Computed values

adsorbate-free Pd(111), surface Pd atom (bonded to H and 9 Pd; level with the adsorbate-free surface's top heavy atom; one of 3 alike) beside the adsorbed product of the step NH3 → NH2* + H* (NH3 dissociates at a bond to H), adsorbed at an areal density of 0.95/nm²; r2SCAN+rVV10 (remark: the product may have lower forms); r(Pd-H): 1.79 Å; shortest Pd–Pd bond length: 2.73 Å; largest bond length d(Pd–Pd): 2.82 Å